Simulation summary

- (010)-oriented Co$_{3}$WN$_{4}$ surface [Pmn2$_{1}$], slab: large: r2SCAN Cl adsorption energy (r2SCAN) -0.74 eV